First-principles data

HSE run on silicon-I, substitutional Ti impurity, spin magnetic moments of 0 and 1 μB in charge states 0 and -1, respectively (remark: such barriers missed their lab check, and real ones can be far lower) finished: non-radiative electron-capture barrier by Marcus theory, starting from charge state 0 = 0.21 eV
HSE run on monoclinic hafnium oxide (No. 14), C interstitial, spin-polarized, total moment 0 μB at charge state +4 and 1 μB at charge state +3, not the lowest-energy structure but a metastable one at charge state +4 (remark: one charge is never the lowest (negative U); other motions may carry the capture; such barriers missed their lab check, and real ones can be far lower) finished: non-radiative electron-capture barrier by Marcus theory, starting from charge state +4 = 0.13 eV
DD-r2SCAN run on beta-Si3N4 (P63/m), interstitial Fe, net spin 2 μB at charge 0 and 3 μB at charge -1, in a metastable form at charge 0 (remark: a lower electronic state was found; such barriers missed their lab check, and real ones can be far lower) finished: Marcus hole-capture barrier, q = -1 = 1.27 eV
HSE run on wurtzite GaN (P63mc), interstitial W, net spin 0 μB at charge +4 and 1 μB at charge +3, in a metastable form at charge +3 (remark: the carrier changes its orbital on the way; such barriers missed their lab check, and real ones can be far lower) finished: non-radiative electron-capture barrier by Marcus theory, starting from charge state +4 = 0.23 eV, classical barrier for hole capture at charge state +3 (configuration-coordinate diagram) = 0.08 eV, Marcus hole-capture barrier, q = +3 = 0.06 eV
DD-r2SCAN run on 4H-silicon carbide, S-for-Si substitution, quasi-cubic Si site, spin moment 0 μB in charge state +2 and 1 μB in charge state +1 (remark: the same atoms are lower as another defect; the carrier changes its orbital on the way; such barriers missed their lab check, and real ones can be far lower) finished: non-radiative electron-capture barrier by Marcus theory, starting from charge state +2 = 0.02 eV, classical barrier for hole capture at charge state +1 (configuration-coordinate diagram) = 0.27 eV, Marcus hole-capture barrier, q = +1 = 0.23 eV